Computed values

tetragonal (P42/nmc) Hf0.5Zr0.5O2 with Mg on 3.12% of the cation sites and compensating vacancies on 1.56% of the O sites, clamped to the polar phase's (111) plane at +2% biaxial strain, in its own lowest orientation, one quasi-random Zr16Hf15MgO63 cell by r²SCAN+rVV10 (remark: the tetragonal cell is distorted, and is tetragonal only on average) → mean Bader charge of Mg 1.77 e, mean Bader charge of Hf 2.73 e, mean Bader charge of Zr 2.69 e, mean Bader charge of O -1.36 e
t-HfO2:Mg (P42/nmc) with 6.25% Mg on the cation sublattice and 3.12% charge-compensating V_O on the O sublattice, stress-free, one quasi-random Hf30Mg2O62 cell by r²SCAN+rVV10 (remark: the tetragonal cell is distorted, and is tetragonal only on average) → mean Bader charge of Mg 1.77 e, mean Bader charge of Hf 2.73 e, mean Bader charge of O -1.38 e
polar o-ZrO2 with 3.12% of the cations replaced by Mg and 1.56% of the O sites left vacant as compensation, (001) film at +2% biaxial strain, one quasi-random Zr31MgO63 cell by r²SCAN+rVV10 → mean Bader charge of Mg 1.77 e, mean Bader charge of Zr 2.69 e, mean Bader charge of O -1.35 e
t-Hf0.5Zr0.5O2:Mg (P42/nmc) with 9.38% Mg on the cation sublattice and 4.69% charge-compensating V_O on the O sublattice, stress-free, one quasi-random Zr15Hf14Mg3O61 cell by r²SCAN+rVV10 → mean Bader charge of Mg 1.77 e, mean Bader charge of Hf 2.72 e, mean Bader charge of Zr 2.69 e, mean Bader charge of O -1.37 e
vacancy-compensated Mg-doped ZrO2 (monoclinic, P21/c) with 6.25% Mg on cation sites and 3.12% vacancies on O sites, clamped to the polar phase's (111) plane at +2% biaxial strain, in its own lowest orientation, one quasi-random Zr30Mg2O62 cell by r²SCAN+rVV10 → mean Bader charge of Mg 1.77 e, mean Bader charge of Zr 2.67 e, mean Bader charge of O -1.35 e
magnesium-doped wurtzite ZnO (66.7% of cation sites), (0001) film at +2% biaxial strain, one quasi-random Mg32Zn16O48 cell by r²SCAN+rVV10 → mean Bader charge of Mg 1.73 e, mean Bader charge of Zn 1.27 e, mean Bader charge of O -1.58 e
antipolar orthorhombic (Pbca) HfO2 with Mg on 3.12% of the cation sites and compensating vacancies on 1.56% of the O sites, clamped to the polar phase's (111) plane at -3% biaxial strain, in its own lowest orientation, one quasi-random Hf31MgO63 cell by r²SCAN+rVV10 → mean Bader charge of Mg 1.76 e, mean Bader charge of Hf 2.72 e, mean Bader charge of O -1.37 e
monoclinic (P21/c) HfO2 with Mg on 6.25% of the cation sites and compensating vacancies on 3.12% of the O sites, clamped to the polar phase's (001) plane at +2% biaxial strain, in its own lowest orientation, one quasi-random Hf30Mg2O62 cell by r²SCAN+rVV10 → mean Bader charge of Mg 1.77 e, mean Bader charge of Hf 2.72 e, mean Bader charge of O -1.37 e